Computed values

DFT-r2SCAN gives O8Sc2V3 (No. 12) a density ρ of 4.37 g/cm³, a formation energy ΔEcp relative to the most competing phases of 7 meV per atom and a cohesive energy per atom of 6.57 eV/atom.
r2SCAN+rVV10 predicts that RaMnS2 (Cmcm) has a net magnetization of 0.00 μB/atom.